Calculated properties

LAK on r2SCAN geometries run on Si (Fd-3m) with Bi on 3.12% of the Si sites (1.5×10²¹ cm⁻³), periodic array of neutral dopants, at the undoped r2SCAN lattice, no spin-orbit coupling (remark: not checked against measurements) finished: number of free electrons per dopant = 1
PBEsol run on Si(100)-(2×1), with one OH and one H on each dimer, and every OH on the same side of the row, band of the Mo-O stretch of O bonded to Mo and Si (mixed with the Si-O stretch of O bonded to Mo and Si; motion of the slab's own bonds; one mode per cell) at the reacting site after the step O-H* + MoO2Cl2 → O-MoO2Cl* + HCl, 1.2 nm² cell (remark: not checked against measurements; the product may have lower forms; rough, from few k-points) finished: infrared intensity (per cell, summed over both in-plane directions) = 31 km/mol
HSE06 run on monoclinic HfO2, C substitutional on O (CO), O site in a shell of 3 Hf, mean radius 2.08 Å, charge states +5 and +4 with net moments of 1 μB and 0 μB respectively (remark: it has rearranged away from the named sites; one charge is never the lowest (negative U); one vibration describes it poorly; the host also self-traps holes; from an extrapolated curve; such barriers missed their lab check, and real ones can be far lower) finished: Marcus capture barrier (hole capture at charge +4) = 0.17 eV
r²SCAN run on amorphous In-Ga-Zn oxide (In:Ga:Zn = 1:2:1), O atom (bonded to 1 In, 1 Ga and 2 Zn; 3.50 Å from the defect) at an O vacancy (charge +2; the missing O was bonded to 2 Ga and 1 Zn; nearest metals Zn at 2.2 Å, Ga at 2.3 Å, Ga at 2.6 Å, Zn at 3.3 Å and Zn at 3.5 Å) (remark: not checked against measurements; a learned potential made the glass; without the cell's charged background, about 0.2 eV higher per unit of positive charge; with the core hole its sign may differ) finished: initial-state O 1s binding-energy shift (relative to its element's mean in the defect-free film) = 0.14 eV, initial-state O 1s binding-energy shift (relative to the same atom without the defect) = 0.04 eV
LAK on r2SCAN geometries run on Ga2O3 with an amorphous structure, O atom (bonded to 3 Ga at 1.84 to 1.95 Å), melt-quench model no. 1, without defects (remark: such values missed their lab check; a learned potential made the glass) finished: quadrupole coupling C_Q of ¹⁷O = 5.21 MHz
r2SCAN-D4//ωB97X-D3(BJ) run on gas-phase dissociative ionization e⁻ + C6F5 → C6F4 (SMILES Fc1c#cc(F)c(F)c1F) + F⁺ + 2 e⁻, parent molecule: pentafluorophenyl radical (remark: not checked against measurements) finished: thermochemical threshold energy at 0 K = 21.66 eV
r2SCAN ΔSCF run on amorphous In-Ga-Zn oxide (In:Ga:Zn = 4:1:1), In atom (with a share of the trapped electrons; neighbours O at 2.16, 2.23, 2.37 and 2.38 Å; nearest metal In at 2.97 Å; 3.39 Å from the defect) at interstitial H (charge -1; as a hydroxyl; nearest metals In at 2.4 Å, Zn at 2.6 Å, In at 2.8 Å, In at 2.8 Å and In at 3.1 Å) (remark: not checked against measurements; a learned potential made the glass; metals trap two of the electrons, and in HSE06 such forms are almost never as stable as charge +1; includes a lasting rearrangement of the glass; without the cell's charged background, about 0.2 eV higher per unit of positive charge) finished: core-level In 3d binding-energy shift (relative to its element's mean in the defect-free film) = -0.27 eV
r²SCAN run on Sn-for-Ti substitution at the (011) twin interface in TiSi2 with the C54 structure, 1 solute atom per 1.13 nm², axes chosen with a < b < c (remark: not checked against measurements) finished: segregation energy from a substitutional site in bulk TiSi2 (negative if bound) (most stable site) = -0.95 eV
r2SCAN with semicore states run on amorphous oxide with a metal composition of In:Ga:Zn = 2:1:1, O atom (bonded to 2 In and 1 Zn at 2.01 to 2.14 Å), melt-quench model no. 6, without defects (remark: such values missed their lab check; a learned potential made the glass) finished: quadrupole coupling C_Q of ¹⁷O = -3.55 MHz
HSE06-D3(BJ)//r2SCAN+rVV10 run on alpha-cristobalite SiO2 (101) surface, single silanol coverage 4.9 /nm², reaction O-MoCl4* + BEt3 → O-MoEtCl3* + BEt2Cl (ligand swap with a co-reactant; following O-H* + MoCl5 → O-MoCl4* + HCl; the grafted Mo is bonded to one O of the surface), 1.63 nm² surface cell (remark: not checked against measurements) finished: activation barrier (from the adsorbed state) = 0.80 eV, transition-state energy (relative to the separated reactants) = 0.36 eV, reverse barrier (from the adsorbed products) = 0.74 eV, overall barrier (largest rise from any state to a later one, desorption included) = 0.80 eV
ωB97M-V//ωB97X-D3(BJ) run on gas-phase DEA reaction H3PO4 + e⁻ → HOPO2OH⁻ + H, parent molecule: phosphoric acid (remark: not checked against measurements) finished: thermochemical threshold energy at 0 K = 0.64 eV
PBEsol run on hcp Ru in P63/mmc, Sb on Ru's site (remark: this method missed its lab check) finished: lowest principal value of the elastic dipole (positive if it expands the crystal) = 10.9 eV, middle principal value of the elastic dipole (positive if it expands the crystal) = 10.9 eV, highest principal value of the elastic dipole (positive if it expands the crystal) = 15.9 eV
r²SCAN run on InGaZnO4 with an amorphous structure, O atom (neighbours Ga at 1.88 Å (which has 4 O), Zn at 1.94 Å (4 O), In at 2.09 Å (4 O), Zn at 2.44 Å (5 O); 3.27 Å from the defect) at interstitial H (charge -1; as H on metal; nearest metals In at 1.8 Å, In at 2.0 Å, Ga at 2.7 Å, Zn at 2.7 Å and Zn at 3.0 Å) (remark: not checked against measurements; a learned potential made the glass; usually not the lowest form at this charge; includes a lasting rearrangement of the glass; without the cell's charged background, about 0.2 eV higher per unit of positive charge; with the core hole its sign may differ) finished: initial-state O 1s binding-energy shift (relative to its element's mean in the defect-free film) = 0.30 eV, initial-state O 1s binding-energy shift (relative to the same atom without the defect) = 0.29 eV
LAK on r2SCAN geometries run on amorphous In-Ga oxide (In:Ga = 1:2), O atom (neighbours Ga at 1.85 Å (which has 4 O), Ga at 1.98 Å (5 O), In at 2.13 Å (5 O); 3.13 Å from the defect) at an O vacancy (charge 0; the missing O was bonded to 4 In; nearest metals In at 1.9 Å, In at 2.1 Å, In at 2.2 Å, Ga at 3.3 Å and In at 3.6 Å) (remark: such values missed their lab check; a learned potential made the glass) finished: quadrupole coupling C_Q of ¹⁷O = 3.22 MHz, field-gradient asymmetry η = 0.28
RPBE//r2SCAN+rVV10 run on MgCl2(10-14), ligand transfer Cl* + Al(CH3)3 → CH3* + AlCl(CH3)2, which hands CH3 to a top Mg atom (originally bonded to 5 Cl), 1.56 nm² surface cell (remark: not checked against measurements) finished: adsorption energy before reaction (negative if bound) = -0.04 eV, reaction energy (from the separated reactants to the separated products) = 0.85 eV
optB86b-vdW on r2SCAN geometries run on Mo in Im-3m, substitutional Si dopant (SiMo) (remark: not checked against measurements) finished: solution energy (against bulk Si) = -0.57 eV
PBEsol run on β-Si3N4(0001) (NH2: 6.0 nm⁻², NH: 6.0 nm⁻²), band of the wag of NH2 bonded to two Si (one mode per cell) at the reacting site before the step N-MoF5* + N2H4 → N-MoF4(NHNH2)* + HF (earlier: MoF6 binds at N-H and loses F as HF; one surface proton had also moved), cell area 1.5 nm² (remark: not checked against measurements) finished: infrared intensity (per cell, field normal to the surface) = 9.3 km/mol
r²SCAN run on amorphous oxide with a metal composition of In:Ga:Zn = 5:1:3, O atom (bonded to 4 In; 3.46 Å from the defect) at interstitial H (charge -1; as a hydroxyl; nearest metals Zn at 2.4 Å, Zn at 2.4 Å, In at 2.7 Å, In at 2.7 Å and Ga at 2.7 Å) (remark: not checked against measurements; a learned potential made the glass; it may ionize in a larger cell; metals trap two of the electrons, and in HSE06 such forms are almost never as stable as charge +1; without the cell's charged background, about 0.2 eV higher per unit of positive charge; with the core hole its sign may differ) finished: initial-state O 1s binding-energy shift (relative to its element's mean in the defect-free film) = 0.06 eV, initial-state O 1s binding-energy shift (relative to the same atom without the defect) = 0.22 eV
PBE0-D3(BJ)/SMD//B3LYP-D4 run on the aqueous cleavage of the Si-N bond of Si(OH)3-NH2 (a cluster model of silicon nitride) by OH⁻, no further explicit waters, etchant at 1 mol/L, associative path (remark: this method missed its lab check; with so few waters the separated reactants lie too high, so the etchant seems too reactive) finished: Gibbs energy of the reactant complex relative to the separated reactants (25 °C) = -47.9 kJ/mol, Gibbs energy of the first transition state relative to the separated reactants (Si-O forms, 25 °C) = 40.8 kJ/mol, Gibbs energy of the intermediate relative to the separated reactants (adduct, 25 °C) = -15.9 kJ/mol, Gibbs energy of the product complex relative to the separated reactants (25 °C) = -83.6 kJ/mol
r2SCAN-D4/SMD//B3LYP-D4 run on OH⁻-induced rupture of the Si–C bond of Si(OH)3-CH2CH2SiH3 (a molecular model of SiC or SiCO) in aqueous media, associative pathway, 3 additional explicit waters, etchant concentration 1 mol/L (remark: this method missed its lab check) finished: Gibbs energy of the reactant complex relative to the separated reactants (25 °C) = -17.7 kJ/mol, Gibbs energy of the first transition state relative to the separated reactants (Si-O forms, 25 °C) = 50.7 kJ/mol, Gibbs energy of the intermediate relative to the separated reactants (adduct, 25 °C) = 31.6 kJ/mol, Gibbs energy of the second transition state relative to the separated reactants (Si-C breaks and H transfer, 25 °C) = 124.7 kJ/mol, Gibbs energy of the product complex relative to the separated reactants (25 °C) = -109.7 kJ/mol
ωB97M-V//ωB97X-D3(BJ) run on dipolar dissociation (DD) channel e⁻ + WCl(OH) → Cl⁻ + [W(OH)]⁺ + e⁻ (gas phase) (remark: not checked against measurements; a ground state's spin is unsure) finished: thermochemical threshold energy at 0 K = 8.83 eV
ωB97M-V/C-PCM//B3LYP-D4 run on low-k OSG Si-O scission by 2 HF (aqueous, cluster model Si(CH3)3-OSiH3), direct mechanism with no adduct intermediate, 3 additional explicit waters, preformed etchant complex at 1 mol/L (remark: this method missed its lab check) finished: Gibbs energy of the reactant complex relative to the separated reactants (25 °C) = 34.2 kJ/mol, Gibbs energy of the transition state relative to the separated reactants (Si-F forms, Si-O breaks and 5 H transfers, 25 °C) = 100.8 kJ/mol, Gibbs energy of the product complex relative to the separated reactants (25 °C) = 20.3 kJ/mol
r2SCAN+rVV10 run on amorphous MoO3 with 4.1 OH/nm² (model of the native oxide on Mo), reaction O-H* + Hf(MeCp)2Me(OMe) → O-Hf(MeCp)2(OMe)* + CH4 (Hf(MeCp)2Me(OMe) = methoxo(methyl)bis(methylcyclopentadienyl)hafnium), 1.46 nm² supercell (remark: this method missed its lab check on barriers; a lower, reacted state exists; an electron probably moves on adsorption; from a constrained structure, not a true saddle; one patch of a glass that a learned potential made) finished: activation barrier (from the adsorbed state) = 0.73 eV
ωB97X-D3(BJ) run on gaseous Cd(OH)2⁻, doublet, anion of: dihydroxocadmium finished: Hirshfeld charge on the Cd atom = 0.02 e, Hirshfeld charge on each hydroxo ligand = -0.51 e, Hirshfeld spin population on the Cd atom = 0.75, Hirshfeld spin population on each hydroxo ligand = 0.12